## a single Ir adatom at a close-packed step of fcc Co(100)
RPBE results
remark: the adatom is metastable, as it's lower once it enters or rearranges the surface
distance to the nearest Co atom (at the step's foot): 2.45 Å
Bader charge (at the step's foot): -0.56 e
magnitude of its Hirshfeld spin moment (at the step's foot): 1.25 μB